Computed values

BaCa3Zn2N2As2 (No. 6) / GLLB-SC / electron effective mass m* 0.97 m_0